DFT results

[r2SCAN+rVV10] rhombohedral FrK2Ag3Bi2 [R-3m, no. 166]: 3p-projected electron count per K site in the occupied bands = 6.0, potassium 3p band centre (filled states only, valence band top at zero) = -14.58 eV, 4d-projected electron count per Ag site in the occupied bands = 9.9, silver 4d band centre (filled states only, valence band top at zero) = -3.94 eV, 6s-projected electron count per Bi site in the occupied bands = 1.8, bismuth 6s band centre (filled states only, valence band top at zero) = -10.10 eV
[r²SCAN] SrAm2(PO4)2 [R-3m]: ⟨q_Bader⟩(Sr) = 1.69 e, ⟨q_Bader⟩(Am) = 1.61 e, ⟨q_Bader⟩(P) = 3.86 e, ⟨q_Bader⟩(O) = -1.58 e